Simulation summary

We ran optPBE-vdW on Cd2Ca3 (space group P-3m1) and found that its formation energy is -0.3 eV/atom. When SrCaMg4Al2Sn2 (space group Amm2) is calculated with HSE12, the density of states within about 0.2 eV of the Fermi level is 0.209 states/eV per atom.